Simulation summary

At the r2SCAN level, Cd(Zn) in SrPtZn (Pnma) (12.5% Cd substitution) shows a N(E) within ~0.4 eV of E_F of 0.316 states/eV per atom. At the HSE06 level, DyCu2Si2 (I4/mmm) shows a net spin moment of 0.94 μB per atom. According to HSE06, 6H-BaFeO3 (P6_3/mmc) (remark: doubtful: the run may have ended in a false, metastable or unconverged electronic or spin state) has a ΔH_f of -2.00 eV per atom. According to HSE06, the (010) surface of Pb4SnSe2Te3 (Imm2) (12.6 Å film) has a surface energy per unit area of 0.09 J/m2. At the HISS level, La3Co2Ge4 (C2/m) shows a N(E) within ~0.4 eV of E_F of 0.309 states/eV per atom. At the PBEsol level, Ba2Ti3Se8 (C2/m) (remark: doubtful: the gap is so narrow that the bands may be inverted) shows a CBM effective mass of 0.57 m0. At the r2SCAN level, neutral V(Au) (4-fold site) in Ba2PdAu3Zn4 (P-4m2) (supercell size: 30 atoms) shows a N(E) within ~0.4 eV of E_F of 0.449 states/eV per atom. At the LDA level, a sheet of MoSeTe (Pnnm) (3 layers) shows an electron affinity (EA) of 4.21 eV. According to HSE03, Mg4SnS3Te2 (Cm) has a calculated energy band gap of 0.95 eV. According to PBEsol, ZrNbCN (P3m1) has a ΔH_f of -1.02 eV per atom. According to PET-OMAD-S (machine-learned potential), RuCu5(100) (C2/m) (7.7-Å-thick slab) has a surface energy per unit area of 1.83 J/m2. At the PBEsol level, InGaAl3Sb5(11-20) (R3m) (8.8-Å-thick slab) shows a valence band maximum below the vacuum level of 4.76 eV. According to HSE06, a (11-20) slab of Cs2KI3 (film thickness ~10 Å, {110}-oriented with respect to the parent cubic axes, Rb in place of the outermost Cs) has a calculated energy band gap of 4.42 eV. According to HSE12s, FrMnBr3 (P6_3/mmc) (remark: not the ground state) has a net spin moment of 1.00 μB per atom. At the PBEsol+D3 level, the (110) surface of Be2SeTe (I-42d) (9.5 Å film) shows a valence band maximum below the vacuum level of 5.61 eV. At the GAM level, FeCo2Al3(110) (P4/mmm) (8.0-Å-thick slab) shows a N(E) within ~0.2 eV of E_F of 0.791 states/eV per atom, a spin polarization ratio near the Fermi energy of -32.31 % and a maximum local spin moment of 2.529 Bohr magnetons. According to HSE06, VInO3 (R3c) (remark: doubtful: it includes the strain energy of another functional's geometry) has a ΔH_f of -2.20 eV per atom. According to r2SCAN, neutral V(Sc) in ScSnO2 (R-3m) (28 atoms per supercell, pure elements as reference) has a formation enthalpy of 8.61 eV. According to PET-OMat-S (machine-learned potential), HfNb2WN4(11-20) (P-6m2) (5.9-Å-thick slab) has a surface energy per unit area of 1.79 J/m2. At the r2SCAN level, Pb(Sc) (site 2 of 2) in Sc4In2AlN7 (C2/m) (site fraction 1/8) shows a substitution energy E_sub of 7.64 eV. According to PBEsol, BaSrBi4O12 (C2/m) has a V/N of 16.7 Å³ per atom. According to PBEsol+D3(BJ), Ca2MgSe3(100) (Immm) (6.1-Å-thick slab) has a valence band maximum below the vacuum level of 4.13 eV. At the r2SCAN+D3(BJ) level, a free-standing 2D crystal of BaSeS (Cmcm) (2-layer-thick film) shows an electron affinity (EA) of 3.31 eV. At the optPBE-vdW level, the (11-20) surface of Ru2IrCo4 (R3m) (6.5 Å film) shows a N(E) within ~0.2 eV of E_F of 1.355 states/eV per atom, a spin polarization ratio near the Fermi energy of -21.01 % and a maximum local spin moment of 1.708 Bohr magnetons. According to r2SCAN, Ca2Pt2In (C2/c) has a ΔH_f of -0.99 eV per atom. At the MACE-MPA-0 (machine-learned potential) level, Pt3CuAl2 (P4/mmm) shows an elastic tensor component C44 of 70.18 GPa, a Poisson's ratio (Hill) of 0.360, a longitudinal acoustic velocity (polycrystalline average) of 4.345 km s⁻¹, a transverse acoustic velocity v_T in polycrystalline form of 2.030 km s⁻¹ and a Debye temperature derived from elastic moduli of 280.5 K. At the HSE06 level, Hf4NO(110) (P2_1/c) (9.3-Å-thick slab) shows a N(E) within ~0.2 eV of E_F of 0.483 states/eV per atom. At the r2SCAN level, neutral Fe(Al) (12-fold site) in ZrFe4Al8 (I4/mmm) (26 atoms per supercell, pure elements as reference) (remark: doubtful) shows a formation enthalpy of 0.18 eV. At the r2SCAN+rVV10 level, a free-standing 2D crystal of KSnFI2 (P2_1/m) (layer number N = 1) shows a m_h* (harmonic average over directions) of 0.688 m0. At the MGGAC level, VGeO4 (I4_1md) shows a calculated energy band gap of 1.12 eV. At the r2SCAN level, Cr(In) in chalcopyrite copper indium disulfide (I-42d) (site fraction 1/8) shows a cell parameter a of 5.516 Å, a c lattice constant of 10.97 Å, a mean distance between the dopant and its 4 nearest neighbours of 2.346 Å and a ΔV_atom/V_atom of -1.622 %. According to EAM (force field), Fe2Pd6Au (Fmmm) has a Voigt–Reuss–Hill shear modulus of 51.80 GPa, a Young's modulus (Voigt–Reuss–Hill average) of 142.3 GPa, a Poisson's ratio (Hill) of 0.374, a longitudinal acoustic velocity (polycrystalline average) of 4.586 km s⁻¹, a transverse acoustic velocity v_T in polycrystalline form of 2.059 km s⁻¹ and a Debye temperature derived from elastic moduli of 284.9 K.